Relaxed structures from a DFT study of O on C's site at the Si core of the basal 90° Shockley partial in SiC (P63mc)

They can include metastable forms and reference structures, such as a clean host or a free molecule. Learned potentials proposed many of the starting structures, and made any amorphous part.

The defect in the dipole's cell (C447OSi448, charge -1, net moment 1 μB), relaxed in r2SCAN:
896
Lattice="19.5304 -20.1947 -1.4829 17.7455 20.1947 1.5496 0 0 12.3107" pbc="T T T"
C 7.013 -2.982 -0.083
Si 5.335 -2.255 -0.098
C 19.112 -17.968 -0.008
Si 20.906 -17.344 -0.018
C 15.696 -15.422 0.012
C 20.989 -15.448 0.001
Si 17.466 -14.801 0.009
Si 22.779 -14.823 0.002
C 17.503 -12.906 0.023
C 22.818 -12.917 0.023
Si 15.737 -12.278 0.026
Si 21.044 -12.283 0.024
Si 26.39 -12.307 0.043
C 10.428 -10.423 0.03
C 15.737 -10.397 0.037
C 21.054 -10.386 0.038
C 26.4 -10.388 0.046
Si 13.962 -9.783 0.039
Si 19.272 -9.758 0.04
Si 24.62 -9.739 0.042
C 8.647 -7.958 0.006
C 24.617 -7.821 0.05
Si 10.419 -7.362 0.039
C 31.815 -5.312 0.041
Si 6.935 -4.856 -0.031
Si 28.18 -4.554 0.041
C 33.745 -2.81 0.021
C 28.165 -2.564 0.029
Si 31.974 -2.138 0.021
C 13.94 -7.903 0.052
C 19.25 -7.861 0.053
C 29.973 -7.815 0.051
Si 15.694 -7.261 0.057
Si 21.022 -7.226 0.053
Si 26.401 -7.164 0.051
C 10.411 -5.512 0.06
C 15.641 -5.376 0.076
C 20.966 -5.336 0.064
C 26.385 -5.24 0.054
Si 12.137 -4.822 0.08
Si 17.388 -4.728 0.074
Si 22.735 -4.685 0.061
C 12.081 -2.936 0.124
C 17.27 -2.835 0.089
C 22.611 -2.795 0.071
Si 15.476 -2.219 0.107
Si 20.784 -2.186 0.076
Si 26.231 -2.051 0.057
C 15.246 -0.334 0.133
C 20.558 -0.303 0.085
Si 18.756 0.323 0.095
Si 10.318 -2.41 0.152
Si 13.422 0.279 0.186
C 9.895 -0.575 0.449
C 8.309 -0.56 1.101
Si 7.89 -2.394 1.442
C 2.937 -0.318 1.428
Si 4.761 0.293 1.374
C 4.942 2.185 1.437
Si 6.779 2.77 1.441
Si 18.25 -17.332 1.534
C 23.661 -15.468 1.537
C 18.335 -15.438 1.546
Si 20.114 -14.81 1.544
Si 7.767 -7.356 1.539
C 7.779 -5.499 1.522
C 4.44 -2.877 1.453
Si 2.716 -2.214 1.462
C 34.898 -0.289 1.543
C 29.681 -0.177 1.505
Si 36.693 0.334 1.534
Si 31.44 0.387 1.529
C 6.822 4.68 1.495
C 12.206 9.783 1.55
Si 10.429 10.449 1.542
C 15.801 12.311 1.535
C 21.101 12.28 1.536
Si 17.585 12.932 1.532
Si 22.872 12.882 1.536
Si 12.243 12.984 1.534
C 17.647 14.824 1.516
C 22.91 14.76 1.514
Si 14.102 15.49 1.518
Si 19.437 15.451 1.508
C 19.56 17.348 1.481
Si 17.816 17.997 1.489
Si 14.842 -14.772 1.555
C 14.863 -12.889 1.565
C 20.155 -12.91 1.56
C 25.49 -12.94 1.575
Si 13.093 -12.278 1.567
Si 18.385 -12.282 1.564
Si 23.714 -12.289 1.567
C 13.088 -10.409 1.575
C 18.389 -10.392 1.577
C 23.727 -10.383 1.578
Si 11.312 -9.814 1.572
Si 16.613 -9.766 1.579
Si 21.944 -9.748 1.579
Si 27.292 -9.736 1.588
C 11.301 -7.95 1.578
C 16.587 -7.875 1.593
C 21.93 -7.842 1.589
C 27.296 -7.807 1.589
Si 13.052 -7.302 1.592
Si 18.35 -7.242 1.594
Si 23.71 -7.196 1.59
Si 29.08 -7.154 1.588
C 13.016 -5.427 1.615
C 18.292 -5.355 1.608
C 23.67 -5.293 1.597
C 29.092 -5.218 1.582
Si 9.541 -4.921 1.601
Si 14.749 -4.754 1.619
Si 20.05 -4.712 1.606
Si 25.452 -4.616 1.59
Si 30.928 -4.646 1.578
C 14.647 -2.86 1.645
C 19.926 -2.82 1.615
C 31.004 -2.752 1.565
C 25.355 -2.689 1.592
Si 18.119 -2.201 1.626
Si 23.481 -2.151 1.608
Si 34.676 -2.182 1.556
Si 29.214 -2.011 1.57
C 17.907 -0.317 1.636
C 23.243 -0.276 1.604
Si 21.416 0.34 1.613
C 10.507 2.086 1.644
C 15.932 2.203 1.632
C 21.248 2.229 1.606
C 26.454 2.335 1.63
C 31.6 2.28 1.554
Si 12.3 2.771 1.638
Si 17.696 2.838 1.616
Si 22.994 2.865 1.607
Si 33.367 2.882 1.551
Si 28.183 3.011 1.576
C 12.235 4.675 1.597
C 17.611 4.727 1.594
C 22.924 4.749 1.586
C 28.181 4.863 1.574
Si 8.627 5.292 1.558
Si 14.019 5.335 1.593
Si 19.378 5.364 1.588
Si 24.673 5.409 1.587
Si 29.952 5.443 1.57
C 8.637 7.225 1.552
C 13.99 7.243 1.572
C 19.338 7.256 1.573
C 24.645 7.285 1.575
C 29.955 7.316 1.576
Si 12.203 7.87 1.565
Si 17.558 7.88 1.57
Si 22.872 7.884 1.572
Si 28.179 7.91 1.577
C 17.55 9.771 1.554
C 22.858 9.759 1.56
Si 15.777 10.41 1.55
Si 21.091 10.392 1.554
Si 26.397 10.371 1.567
C 9.557 -3.09 1.663
Si 12.864 -2.261 1.671
Si 16.097 0.309 1.66
C 12.572 -0.378 1.752
Si 10.702 0.186 1.887
Si 26.888 0.519 1.944
Si 7.492 0.207 2.75
C 5.622 -0.36 2.883
Si 6.935 -4.856 3.046
C 7.013 -2.982 2.994
Si 5.335 -2.255 2.98
Si 2.078 0.322 2.978
Si 28.914 0.576 3.049
C 7.686 2.107 2.969
C 2.247 2.215 2.998
Si 4.059 2.828 2.986
Si 5.932 5.337 3.035
Si 22.072 15.42 3.045
C 16.903 17.363 3.034
C 19.111 -17.968 3.07
Si 20.905 -17.344 3.06
C 15.698 -15.421 3.092
C 20.989 -15.448 3.079
Si 17.467 -14.8 3.089
Si 22.779 -14.823 3.08
C 17.504 -12.906 3.101
C 22.818 -12.917 3.101
Si 15.739 -12.276 3.106
Si 21.043 -12.283 3.101
Si 26.39 -12.307 3.121
C 10.428 -10.421 3.108
C 15.737 -10.396 3.117
C 21.054 -10.387 3.114
C 26.4 -10.388 3.123
Si 13.962 -9.783 3.117
Si 19.272 -9.758 3.118
Si 24.62 -9.739 3.119
C 8.647 -7.958 3.084
C 13.94 -7.902 3.13
C 19.25 -7.861 3.13
C 24.616 -7.821 3.127
C 29.972 -7.815 3.128
Si 10.419 -7.363 3.116
Si 15.694 -7.26 3.135
Si 21.022 -7.226 3.131
Si 26.399 -7.159 3.127
C 10.411 -5.512 3.138
C 20.967 -5.335 3.14
C 31.815 -5.311 3.118
C 26.382 -5.234 3.129
Si 22.737 -4.685 3.14
Si 28.183 -4.55 3.123
C 22.617 -2.793 3.145
C 33.744 -2.809 3.098
C 28.171 -2.581 3.115
Si 31.973 -2.139 3.1
C 32.263 -0.258 3.079
Si 34.048 0.35 3.083
C 34.216 2.242 3.09
C 23.865 2.256 3.146
C 29.05 2.433 3.111
Si 9.543 2.695 3.136
Si 20.355 2.85 3.145
Si 30.793 2.957 3.101
C 9.528 4.63 3.115
C 14.932 4.712 3.136
C 20.274 4.736 3.128
C 25.549 4.815 3.128
C 30.829 4.83 3.107
Si 11.319 5.301 3.127
Si 16.707 5.355 3.129
Si 22.033 5.374 3.125
Si 27.304 5.454 3.116
C 11.31 7.225 3.106
C 16.67 7.253 3.111
C 21.996 7.261 3.112
C 27.295 7.319 3.115
Si 9.531 7.873 3.091
Si 14.884 7.876 3.108
Si 20.221 7.88 3.109
Si 25.521 7.901 3.114
C 9.537 9.797 3.08
C 14.882 9.775 3.092
C 20.208 9.764 3.095
C 25.511 9.765 3.106
Si 13.105 10.423 3.087
Si 18.439 10.403 3.09
Si 23.739 10.379 3.097
C 13.127 12.333 3.074
C 18.459 12.298 3.074
C 23.739 12.254 3.08
Si 14.921 12.948 3.072
Si 20.235 12.916 3.071
C 14.979 14.842 3.059
C 20.291 14.805 3.051
Si 16.781 15.467 3.052
C 15.641 -5.376 3.153
Si 12.137 -4.822 3.157
Si 17.389 -4.728 3.151
C 12.081 -2.936 3.201
C 17.27 -2.835 3.166
Si 10.318 -2.41 3.23
Si 15.476 -2.219 3.184
Si 20.789 -2.185 3.151
Si 26.224 -2.052 3.162
C 15.246 -0.334 3.209
C 20.569 -0.303 3.15
Si 18.763 0.323 3.164
Si 24.05 0.369 3.176
C 13.241 2.172 3.188
C 18.6 2.215 3.154
Si 15.015 2.82 3.167
Si 25.581 2.944 3.153
C 25.805 -0.23 3.265
Si 13.422 0.279 3.263
C 9.895 -0.575 3.526
C 8.309 -0.56 4.179
C 4.44 -2.877 4.531
Si 7.89 -2.394 4.52
Si 2.716 -2.214 4.54
C 2.937 -0.318 4.506
Si 4.761 0.293 4.452
C 4.942 2.185 4.515
Si 6.779 2.77 4.518
Si 18.25 -17.332 4.614
C 23.661 -15.468 4.614
C 18.335 -15.439 4.625
Si 14.834 -14.78 4.633
Si 20.114 -14.81 4.622
C 14.859 -12.894 4.642
C 20.155 -12.91 4.638
Si 13.092 -12.278 4.645
Si 18.385 -12.282 4.642
Si 23.714 -12.289 4.644
Si 11.312 -9.813 4.65
Si 7.767 -7.357 4.617
C 7.779 -5.499 4.6
C 31.004 -2.752 4.644
Si 34.674 -2.182 4.634
Si 29.211 -2.023 4.641
C 34.893 -0.289 4.623
C 29.658 -0.179 4.597
Si 36.69 0.334 4.612
Si 31.431 0.389 4.618
C 31.604 2.28 4.637
Si 33.369 2.883 4.634
C 6.822 4.68 4.572
Si 8.627 5.293 4.636
Si 29.952 5.446 4.648
C 8.637 7.225 4.63
C 13.991 7.243 4.65
C 19.338 7.257 4.65
Si 12.203 7.87 4.643
Si 17.559 7.88 4.648
Si 22.871 7.886 4.65
C 12.206 9.784 4.627
C 17.55 9.771 4.632
C 22.856 9.761 4.637
Si 10.429 10.449 4.619
Si 15.777 10.41 4.628
Si 21.09 10.393 4.631
Si 26.397 10.372 4.645
C 15.801 12.311 4.613
C 21.1 12.28 4.614
Si 17.585 12.932 4.61
Si 22.872 12.883 4.614
Si 12.243 12.984 4.611
C 17.647 14.824 4.593
C 22.91 14.76 4.592
Si 14.101 15.491 4.596
Si 19.437 15.451 4.586
C 19.56 17.349 4.559
Si 17.815 17.997 4.567
C 18.017 19.893 4.552
C 25.49 -12.94 4.653
C 13.088 -10.409 4.654
C 18.389 -10.392 4.654
C 23.726 -10.383 4.655
Si 16.613 -9.765 4.658
Si 21.942 -9.75 4.656
Si 27.291 -9.735 4.665
C 11.3 -7.95 4.656
C 16.587 -7.875 4.671
C 21.927 -7.847 4.667
C 27.295 -7.807 4.665
Si 13.052 -7.302 4.67
Si 18.35 -7.242 4.672
Si 23.706 -7.203 4.668
Si 29.08 -7.155 4.666
C 13.017 -5.427 4.692
C 18.292 -5.354 4.686
C 23.661 -5.307 4.675
C 29.093 -5.224 4.661
Si 9.541 -4.921 4.678
Si 14.749 -4.754 4.696
Si 20.051 -4.711 4.682
Si 25.442 -4.635 4.678
Si 30.926 -4.647 4.656
C 9.557 -3.09 4.741
C 14.647 -2.86 4.723
C 19.927 -2.819 4.69
C 25.34 -2.748 4.686
Si 12.864 -2.261 4.749
Si 18.12 -2.201 4.702
Si 23.481 -2.148 4.688
C 17.909 -0.316 4.708
C 23.182 -0.278 4.693
Si 16.099 0.309 4.735
Si 21.401 0.337 4.694
C 10.507 2.086 4.721
C 15.932 2.203 4.708
C 21.24 2.229 4.684
C 26.437 2.378 4.692
Si 12.3 2.771 4.716
Si 17.696 2.838 4.692
Si 22.985 2.871 4.682
Si 28.176 3.011 4.652
C 12.235 4.675 4.674
C 17.612 4.727 4.67
C 22.919 4.756 4.666
C 28.182 4.867 4.651
Si 14.019 5.335 4.67
Si 19.379 5.364 4.665
Si 24.668 5.418 4.664
C 24.643 7.292 4.654
C 29.956 7.318 4.655
Si 28.18 7.912 4.655
C 12.572 -0.378 4.83
Si 26.623 0.513 4.842
Si 10.702 0.186 4.964
Si 7.492 0.207 5.827
C 5.622 -0.36 5.961
C 7.686 2.107 6.047
C 19.111 -17.968 6.149
Si 20.905 -17.344 6.138
Si 6.935 -4.856 6.124
C 7.012 -2.982 6.072
Si 5.335 -2.255 6.057
Si 2.077 0.322 6.056
Si 28.773 0.532 6.114
C 2.247 2.215 6.076
Si 4.058 2.828 6.063
Si 5.932 5.337 6.113
Si 14.92 12.949 6.15
Si 20.235 12.916 6.149
C 14.978 14.843 6.136
C 20.291 14.806 6.129
Si 22.072 15.42 6.123
Si 16.78 15.467 6.13
C 16.902 17.364 6.111
C 15.694 -15.424 6.169
C 20.989 -15.449 6.157
Si 17.465 -14.802 6.166
Si 22.779 -14.824 6.157
C 17.502 -12.907 6.179
C 22.818 -12.917 6.179
Si 15.737 -12.279 6.183
Si 21.043 -12.284 6.179
Si 26.39 -12.307 6.198
C 10.428 -10.422 6.186
C 15.736 -10.397 6.194
C 21.053 -10.388 6.193
C 26.4 -10.389 6.201
Si 13.962 -9.783 6.195
Si 19.272 -9.759 6.196
Si 24.62 -9.74 6.197
C 8.647 -7.958 6.162
C 13.94 -7.903 6.208
C 19.249 -7.862 6.208
C 24.615 -7.825 6.205
C 29.972 -7.816 6.207
Si 10.419 -7.363 6.194
Si 15.694 -7.26 6.213
Si 21.02 -7.228 6.208
Si 26.4 -7.166 6.207
C 10.411 -5.512 6.216
C 15.641 -5.376 6.231
C 20.963 -5.338 6.218
C 31.814 -5.312 6.196
C 26.383 -5.25 6.211
Si 12.137 -4.822 6.235
Si 17.389 -4.727 6.228
Si 22.733 -4.689 6.216
Si 28.179 -4.553 6.199
C 17.271 -2.835 6.242
C 22.608 -2.799 6.223
C 33.743 -2.809 6.177
C 28.166 -2.582 6.19
Si 20.784 -2.184 6.229
Si 26.202 -2.057 6.231
Si 31.971 -2.141 6.179
C 20.548 -0.303 6.231
C 32.254 -0.259 6.16
Si 18.754 0.323 6.244
Si 34.043 0.35 6.162
Si 24.001 0.362 6.249
C 18.595 2.216 6.232
C 34.217 2.241 6.17
C 23.855 2.257 6.221
C 29.01 2.394 6.181
Si 9.543 2.695 6.213
Si 15.015 2.82 6.245
Si 20.349 2.85 6.222
Si 30.766 2.934 6.177
Si 25.571 2.954 6.224
C 9.528 4.63 6.192
C 14.933 4.712 6.214
C 20.272 4.737 6.206
C 25.545 4.823 6.205
C 30.816 4.814 6.184
Si 11.319 5.301 6.204
Si 16.708 5.354 6.207
Si 22.031 5.377 6.203
Si 27.303 5.455 6.193
C 11.31 7.225 6.184
C 16.67 7.253 6.189
C 21.995 7.264 6.19
C 27.295 7.32 6.193
Si 9.531 7.874 6.169
Si 14.884 7.876 6.186
Si 20.22 7.881 6.187
Si 25.52 7.902 6.192
C 9.537 9.797 6.158
C 14.882 9.775 6.17
C 20.207 9.765 6.173
C 25.51 9.766 6.184
Si 13.105 10.423 6.164
Si 18.439 10.403 6.168
Si 23.738 10.379 6.175
C 13.127 12.333 6.152
C 18.458 12.299 6.151
C 23.739 12.254 6.158
C 12.081 -2.936 6.279
Si 10.319 -2.41 6.308
Si 15.477 -2.219 6.261
C 15.247 -0.333 6.285
C 25.743 -0.233 6.304
Si 13.422 0.279 6.34
C 13.241 2.172 6.266
C 9.895 -0.575 6.604
C 8.309 -0.56 7.256
Si 4.762 0.293 7.529
C 4.44 -2.877 7.609
Si 7.89 -2.393 7.597
Si 2.716 -2.214 7.617
C 2.937 -0.318 7.583
C 4.942 2.185 7.593
Si 6.779 2.77 7.596
C 6.822 4.68 7.65
C 19.559 17.349 7.636
Si 17.815 17.997 7.645
C 18.015 19.893 7.63
Si 18.247 -17.333 7.691
C 23.661 -15.468 7.692
C 18.333 -15.44 7.702
Si 14.833 -14.781 7.71
Si 20.112 -14.811 7.699
C 14.859 -12.895 7.72
C 20.154 -12.911 7.716
C 25.491 -12.94 7.73
Si 13.09 -12.28 7.722
Si 18.384 -12.283 7.72
Si 23.714 -12.29 7.722
C 13.088 -10.411 7.731
C 18.389 -10.393 7.732
C 23.726 -10.384 7.733
Si 11.312 -9.814 7.728
Si 16.612 -9.767 7.736
Si 21.942 -9.751 7.734
Si 27.292 -9.737 7.743
C 11.301 -7.95 7.734
C 16.586 -7.876 7.749
C 21.926 -7.849 7.745
C 27.296 -7.81 7.745
Si 7.767 -7.357 7.695
Si 13.052 -7.302 7.748
Si 18.35 -7.242 7.75
Si 23.705 -7.205 7.745
Si 29.079 -7.156 7.744
C 7.779 -5.499 7.678
C 29.092 -5.225 7.739
Si 30.926 -4.648 7.734
C 31.002 -2.754 7.722
Si 34.673 -2.182 7.711
Si 29.206 -2.022 7.717
C 34.891 -0.29 7.7
C 29.637 -0.181 7.671
Si 36.689 0.334 7.69
Si 31.41 0.384 7.697
C 31.595 2.276 7.712
Si 33.362 2.88 7.71
Si 28.165 3.001 7.725
C 17.611 4.727 7.749
C 22.917 4.758 7.744
C 28.179 4.86 7.727
Si 8.627 5.292 7.713
Si 14.019 5.334 7.748
Si 19.378 5.364 7.743
Si 24.666 5.418 7.743
Si 29.947 5.441 7.725
C 8.637 7.225 7.707
C 13.991 7.242 7.727
C 19.338 7.257 7.728
C 24.642 7.292 7.733
C 29.955 7.315 7.732
Si 12.204 7.87 7.721
Si 17.559 7.88 7.725
Si 22.871 7.887 7.728
Si 28.179 7.911 7.733
C 12.206 9.783 7.705
C 17.55 9.771 7.71
C 22.856 9.761 7.715
Si 10.429 10.448 7.697
Si 15.776 10.41 7.706
Si 21.09 10.393 7.709
Si 26.397 10.371 7.723
C 15.801 12.311 7.691
C 21.1 12.28 7.691
Si 17.585 12.932 7.688
Si 22.872 12.882 7.692
Si 12.242 12.983 7.689
C 17.647 14.824 7.671
C 22.91 14.76 7.67
Si 14.101 15.491 7.674
Si 19.437 15.451 7.664
C 13.017 -5.427 7.77
C 18.291 -5.355 7.764
C 23.659 -5.31 7.753
Si 9.541 -4.921 7.756
Si 14.749 -4.754 7.774
Si 20.049 -4.712 7.76
Si 25.44 -4.64 7.752
C 9.557 -3.09 7.818
C 14.648 -2.86 7.8
C 19.925 -2.82 7.769
C 25.332 -2.754 7.763
Si 12.864 -2.261 7.826
Si 18.118 -2.2 7.781
Si 23.472 -2.15 7.762
C 17.903 -0.315 7.789
C 23.153 -0.283 7.775
Si 16.096 0.309 7.814
Si 21.383 0.336 7.772
Si 26.616 0.507 7.825
C 10.508 2.086 7.799
C 15.931 2.203 7.787
C 21.234 2.23 7.762
C 26.424 2.38 7.76
Si 12.301 2.771 7.793
Si 17.695 2.838 7.77
Si 22.979 2.872 7.754
C 12.235 4.675 7.752
C 12.573 -0.377 7.907
Si 10.703 0.186 8.042
Si 7.492 0.207 8.905
C 5.622 -0.36 9.039
C 7.013 -2.982 9.15
Si 5.335 -2.255 9.135
Si 2.078 0.322 9.133
C 7.686 2.107 9.124
Si 4.059 2.828 9.141
C 19.112 -17.968 9.225
Si 20.905 -17.344 9.215
C 15.693 -15.425 9.247
C 20.989 -15.449 9.234
Si 17.464 -14.803 9.244
Si 22.779 -14.824 9.235
C 8.647 -7.958 9.24
Si 6.935 -4.856 9.202
C 32.251 -0.26 9.237
Si 34.04 0.349 9.239
Si 28.794 0.536 9.215
C 2.247 2.214 9.153
C 34.212 2.24 9.247
Si 5.932 5.337 9.19
Si 9.531 7.873 9.247
C 9.537 9.796 9.236
C 14.882 9.775 9.247
Si 13.105 10.422 9.242
Si 18.439 10.403 9.246
C 13.127 12.332 9.229
C 18.459 12.298 9.229
C 23.739 12.253 9.236
Si 14.92 12.948 9.227
Si 20.235 12.916 9.227
C 14.978 14.843 9.214
C 20.291 14.805 9.206
Si 22.072 15.42 9.201
Si 16.78 15.467 9.208
C 16.901 17.364 9.189
C 17.501 -12.907 9.257
C 22.818 -12.917 9.256
Si 15.736 -12.28 9.261
Si 21.043 -12.284 9.257
Si 26.39 -12.307 9.276
C 10.428 -10.424 9.264
C 15.736 -10.398 9.272
C 21.053 -10.388 9.271
C 26.4 -10.389 9.279
Si 13.962 -9.784 9.272
Si 19.272 -9.759 9.273
Si 24.62 -9.74 9.275
C 13.94 -7.903 9.285
C 19.249 -7.862 9.286
C 24.616 -7.824 9.283
C 29.972 -7.816 9.285
Si 10.419 -7.363 9.272
Si 15.694 -7.26 9.29
Si 21.02 -7.228 9.286
Si 26.4 -7.165 9.284
C 10.411 -5.512 9.293
C 15.641 -5.376 9.309
C 20.963 -5.338 9.296
C 31.815 -5.313 9.273
C 26.382 -5.246 9.289
Si 12.137 -4.822 9.313
Si 17.388 -4.727 9.306
Si 22.733 -4.69 9.293
Si 28.18 -4.553 9.275
C 17.271 -2.835 9.321
C 22.607 -2.8 9.302
C 33.742 -2.81 9.254
C 28.165 -2.582 9.266
Si 15.476 -2.219 9.34
Si 20.781 -2.185 9.308
Si 26.206 -2.06 9.289
Si 31.97 -2.14 9.255
C 20.541 -0.304 9.313
C 25.739 -0.24 9.324
Si 18.749 0.323 9.324
Si 23.996 0.361 9.302
C 13.24 2.172 9.344
C 18.595 2.216 9.312
C 23.849 2.254 9.293
C 29.014 2.4 9.255
Si 9.543 2.695 9.291
Si 15.015 2.82 9.323
Si 20.349 2.851 9.3
Si 25.564 2.947 9.29
Si 30.766 2.935 9.253
C 9.528 4.63 9.27
C 14.932 4.712 9.292
C 20.272 4.737 9.285
C 25.544 4.816 9.284
C 30.816 4.814 9.261
Si 11.32 5.301 9.282
Si 16.708 5.354 9.285
Si 22.031 5.375 9.282
Si 27.302 5.449 9.269
C 11.31 7.225 9.261
C 16.67 7.253 9.267
C 21.995 7.262 9.27
C 27.294 7.316 9.271
Si 14.884 7.876 9.264
Si 20.221 7.88 9.265
Si 25.521 7.899 9.271
C 20.208 9.765 9.25
C 25.51 9.763 9.263
Si 23.739 10.378 9.253
C 12.082 -2.935 9.357
Si 10.319 -2.41 9.385
C 15.246 -0.333 9.365
Si 13.422 0.279 9.418
C 9.895 -0.575 9.682
C 8.309 -0.56 10.334
Si 4.761 0.293 10.607
C 4.44 -2.877 10.686
Si 7.89 -2.393 10.675
Si 2.717 -2.214 10.695
C 2.937 -0.318 10.661
C 4.942 2.185 10.67
Si 6.779 2.77 10.674
C 6.822 4.68 10.727
C 17.647 14.824 10.749
C 22.91 14.76 10.748
Si 19.437 15.451 10.741
C 19.56 17.348 10.714
Si 17.815 17.996 10.722
C 18.017 19.892 10.706
Si 18.25 -17.332 10.767
C 23.661 -15.468 10.77
C 18.335 -15.439 10.779
Si 14.829 -14.787 10.787
Si 20.114 -14.81 10.777
C 14.856 -12.899 10.798
C 20.155 -12.91 10.793
C 25.49 -12.94 10.808
Si 13.09 -12.28 10.799
Si 18.384 -12.282 10.797
Si 23.714 -12.289 10.8
C 13.088 -10.41 10.808
C 18.389 -10.392 10.81
C 23.727 -10.383 10.811
Si 11.312 -9.814 10.805
Si 16.613 -9.766 10.812
Si 21.943 -9.75 10.812
Si 27.292 -9.737 10.821
C 11.301 -7.95 10.811
C 16.587 -7.875 10.826
C 21.928 -7.845 10.822
C 27.296 -7.808 10.823
Si 7.767 -7.357 10.772
Si 13.052 -7.302 10.825
Si 18.35 -7.242 10.827
Si 23.708 -7.201 10.822
Si 29.08 -7.156 10.822
C 7.779 -5.499 10.755
C 13.017 -5.427 10.848
C 18.291 -5.355 10.842
C 23.665 -5.301 10.83
C 29.092 -5.221 10.816
Si 9.541 -4.921 10.834
Si 20.05 -4.712 10.838
Si 25.447 -4.631 10.83
Si 30.928 -4.648 10.811
C 19.925 -2.82 10.849
C 31.005 -2.755 10.799
C 25.347 -2.728 10.847
Si 23.469 -2.154 10.836
Si 34.675 -2.182 10.788
Si 29.216 -2.018 10.785
C 23.161 -0.282 10.842
C 34.897 -0.29 10.774
C 29.653 -0.182 10.767
Si 21.38 0.338 10.846
Si 36.692 0.333 10.765
Si 31.417 0.382 10.779
Si 26.712 0.494 10.751
C 21.24 2.229 10.841
C 26.424 2.344 10.826
C 31.591 2.274 10.791
Si 17.695 2.838 10.849
Si 22.986 2.869 10.829
Si 33.36 2.879 10.788
Si 28.166 2.993 10.8
C 12.235 4.675 10.829
C 17.611 4.727 10.827
C 22.92 4.752 10.825
C 28.175 4.852 10.806
Si 8.627 5.292 10.791
Si 14.019 5.334 10.826
Si 19.378 5.364 10.822
Si 24.672 5.407 10.825
Si 29.945 5.436 10.802
C 8.637 7.225 10.785
C 13.991 7.242 10.805
C 19.338 7.257 10.806
C 24.645 7.284 10.814
C 29.953 7.311 10.81
Si 12.204 7.87 10.798
Si 17.558 7.88 10.803
Si 22.872 7.884 10.807
Si 28.179 7.909 10.81
C 12.206 9.783 10.783
C 17.55 9.771 10.788
C 22.858 9.759 10.793
Si 10.429 10.448 10.775
Si 15.776 10.41 10.784
Si 21.091 10.392 10.787
Si 26.397 10.371 10.801
C 15.801 12.311 10.768
C 21.101 12.28 10.769
Si 17.585 12.932 10.765
Si 22.872 12.882 10.77
Si 12.243 12.983 10.766
Si 14.101 15.491 10.751
Si 14.749 -4.754 10.852
C 9.557 -3.09 10.896
C 14.647 -2.86 10.878
Si 12.864 -2.261 10.904
Si 18.118 -2.201 10.86
C 17.905 -0.316 10.871
Si 16.096 0.309 10.894
C 10.507 2.086 10.877
C 15.931 2.203 10.866
Si 12.3 2.771 10.871
C 12.572 -0.377 10.985
Si 10.702 0.186 11.12
Si 7.492 0.207 11.983
C 5.622 -0.36 12.116
O 25.585 -0.304 12.17
Si 2.078 0.322 12.21
C 7.686 2.107 12.202
C 2.247 2.214 12.231
Si 4.059 2.828 12.218
C 32.273 -0.26 12.309
Si 34.053 0.349 12.314
Si 23.979 0.369 12.349
Si 28.73 0.48 12.29
C 34.217 2.241 12.322
C 28.984 2.36 12.337
Si 30.751 2.916 12.331
C 9.528 4.63 12.348
C 30.807 4.801 12.339
Si 5.932 5.337 12.268
Si 27.304 5.448 12.348
C 11.31 7.225 12.339
C 16.67 7.253 12.345
C 21.995 7.261 12.347
C 27.294 7.314 12.348
Si 9.531 7.873 12.324
Si 14.884 7.876 12.341
Si 20.221 7.88 12.343
Si 25.521 7.9 12.348
C 9.537 9.796 12.314
C 14.882 9.775 12.325
C 20.208 9.764 12.328
C 25.511 9.764 12.34
Si 13.105 10.423 12.32
Si 18.439 10.403 12.324
Si 23.739 10.378 12.33
C 13.127 12.333 12.307
C 18.459 12.298 12.307
C 23.74 12.253 12.313
Si 14.921 12.948 12.305
Si 20.235 12.916 12.304
C 14.979 14.842 12.291
C 20.291 14.805 12.284
Si 22.072 15.42 12.278
Si 16.781 15.467 12.285
C 16.902 17.363 12.267
C 13.24 2.172 12.422
C 18.598 2.216 12.39
C 23.876 2.237 12.371
Si 9.543 2.695 12.369
Si 15.014 2.82 12.401
Si 20.353 2.851 12.379
Si 25.602 2.911 12.386
C 14.932 4.712 12.37
C 20.273 4.736 12.363
C 25.554 4.79 12.365
Si 11.319 5.301 12.36
Si 16.707 5.355 12.363
Si 22.032 5.374 12.36
C 18.017 19.892 13.784
